First-principles data

[r2SCAN+rVV10] Li3GeS (R-3m, no. 166), neutral missing sulfur atom (VS): M_tot(with vacancy) − M_tot(pristine) = 0.00 μB